Computed values

| Compound | Symmetry | Functional | Result |
|---|---|---|---|
| BaVBiO$_{6}$ | P312 | DFT (r2SCAN) | computed minimum vertical band gap 1.353 eV |
| Ta3Ga2B2 | Immm | DFT-PBEsol | near-Fermi-level density of states (DOS, window half-width ≈ 0.4 eV) 0.348 states/eV per atom; G$_{VRH}$ 123.6 GPa; E$_{VRH}$ 313.8 GPa; highest Γ-point phonon frequency of the simulation cell 851.4 cm⁻¹; isotropic Poisson ratio (VRH) 0.269; longitudinal sound velocity v$_{l}$ (polycrystalline) 5.512 km/s |
| HfNbSn | I4/mmm | PET-MAD-S 1.6 (machine-learned potential) | compression modulus 128 GPa |
| GeSi$_{4}$C$_{5}$ | R3m | PET-OMat-S+D3(BJ) (machine-learned potential) | compression modulus 211 GPa |